When atomic Ni adsorbed on Al/Ni-terminated NiAl(110) precovered with 4.3 Al(CH3) per nm² (0.94 nm² cell) is calculated with rev-vdW-DF2, the shortest Ni–Al bond length between adsorbate and surface is 2.32 Å and the shortest adsorbate-surface Ni-Ni bond length is 2.64 Å.